orthorhombic Ag2BaHfS4 (I222) by PET-OMat-S+D3(BJ) (machine-learned potential) → isotropic shear modulus μ (Hill approximation) 11.15 GPa, E_VRH 30.68 GPa, highest Γ-point phonon frequency of the simulation cell 362.3 cm-1, polycrystalline Poisson's ratio ν (Hill average) 0.376, polycrystalline longitudinal elastic wave velocity vl 3.159 km s⁻¹, polycrystalline shear wave velocity 1.410 km s⁻¹
W2IrRu (P4/mmm) by HSE06 → K0 358 GPa